When triclinic Sr16Ti8O31 in No. 2 is calculated with r²SCAN+U, the calculated VBM–CBM gap is 0.0 eV. When rhombohedral Ta3W(PO4)6 in No. 146 is calculated with r²SCAN+U, the calculated VBM–CBM gap is 1.7 eV. When trigonal CsYMnBr6 in No. 149 is calculated with r²SCAN+U+rVV10, the calculated VBM–CBM gap is 4.1 eV. When Cu2UO2(PO4)2 in C2/m is calculated with DFT-HSE06, the calculated VBM–CBM gap is 4.0 eV. We ran DFT-HSE06 on tetragonal Sr2Cu4GeSi3 in No. 115 and found that its calculated VBM–CBM gap is 0.0 eV. When C14H9Cu2N5S2 in P-1 is calculated with DFT-HSE06, the calculated VBM–CBM gap is 2.2 eV. We ran DFT-HSE06 on monoclinic Co2PoO3Cl2 in No. 11 and found that its calculated VBM–CBM gap is 4.0 eV. We ran DFT-r2SCAN on tetragonal LiCu2PSe4 in No. 121 and found that its calculated VBM–CBM gap is 1.1 eV. We ran DFT-r2SCAN on hexagonal Ca(BF4)3 in No. 176 and found that its calculated VBM–CBM gap is 0.0 eV. We ran DFT-HSE06 on C16H16ClNO3 in P21 and found that its calculated VBM–CBM gap is 3.4 eV. When monoclinic Ta2PtSe2S4 in No. 12 is calculated with DFT-HSE06, the calculated VBM–CBM gap is 0.0 eV. When cubic Cu3WTe4 in No. 215 is calculated with DFT-HSE06, the calculated VBM–CBM gap is 0.0 eV. When Mg3FeSi2O8 in Pmc21 is calculated with r²SCAN+U, the calculated VBM–CBM gap is 3.2 eV. When MgCdTe2 in Cm is calculated with GW (G0W0 from r²SCAN), the calculated VBM–CBM gap is 2.8 eV. We ran DFT-r2SCAN on tetragonal YHfRh2 in No. 123 and found that its calculated VBM–CBM gap is 0.0 eV. We ran DFT-HSE06 on langasite-type Sr3Fe3NbSi2O14 and found that its calculated VBM–CBM gap is 4.1 eV.